Calculations on aluminum arsenate (space group No. 113) with DFT (r2SCAN) yield a modulus of rigidity (G) of 156 GPa and an E of 383 GPa. Calculations on the scandium chromium sulfide ScCrS$_3$ (space group No. 182) with DFT (r2SCAN) yield a modulus of rigidity (G) of 46 GPa and an E of 119 GPa.